First-principles data

At the r2SCAN meta-GGA level, the (100) surface of RhIr5B4 (C2/m) (ending in 2 Ir over B) shows an azimuthally averaged tensile surface stress of 1.7 N/m.
According to CCSD(T) embedded in RPA+, diffusion of interstitial titanium in BN (zinc-blende, q = +2) (remark: this method missed its lab check) has a migration energy barrier for 3D percolation of 0.91 eV.
According to r²SCAN+U+rVV10, Ge2VI6 (C2/m, no. 12) has an atomic volume of 34.8 Å3/atom.
According to r²SCAN+rVV10, the (0 0 1) surface plane of LaSe2 (P4/nmm, no. 129) (terminated by Se over La) has a shift of the outer Se atoms toward the vacuum, relative to the slab midplane of 0.07 Å.
According to r2SCAN meta-GGA, the (3 0 1) surface plane of GaMg8 (I4/mmm, no. 139) (terminated by GaMg8 over GaMg8) has an E_vac − EF of 3.83 eV.
At the r2SCAN meta-GGA level, the Vac_V^{×} defect in L12 Pd3V (V-rich growth conditions) shows a formation energy before relaxation of 1.69 eV and a ΔM_tot of 1.8 μ_B.
According to r²SCAN+rVV10, the (1 0 0) surface plane of EuLiSb (Pnma, no. 62) (terminated by half a layer of Eu over Li, Sb, Sb, Li, 2 Eu and Li) has an E_vac − EF of 2.20 eV.
According to HSE06 hybrid DFT, the H_i defect in monoclinic BaSi2O5 has a (-/+) transition level above the valence band of 4.49 eV and a (-/+) transition level below the conduction band of 2.08 eV.
At the r2SCAN meta-GGA level, the (10-11) surface plane of IrZnF6 (R-3, no. 148) (terminated by half a layer of Zn over F) shows a shift of the outer Zn atoms toward the vacuum, relative to the slab midplane of -1.23 Å.
According to r²SCAN+rVV10 with HSE06 band edges, the C_As defect in AlInAs2 (R3m, no. 160) (Wyckoff position 3a (0, 0, 0.62)) has a (-/0) acceptor level above the valence band of 0.04 eV and a (-/0) acceptor level below the conduction band of 1.34 eV.
At the r2SCAN meta-GGA level, the (0001) surface plane of Pt2PdSc4 (R-3m, no. 166) (terminated by Sc over Pt) shows a shift of the outer Sc atoms toward the vacuum, relative to the slab midplane of -0.07 Å.
According to r2SCAN meta-GGA, the (010) surface of Sr2InOsO6 (P21/c) (ending in O over O) has a height of occupied surface states above the valence-band maximum (VBM) of 0.14 eV, an empty surface state depth below EC of 0.62 eV and an azimuthally averaged tensile surface stress of -0.3 N/m.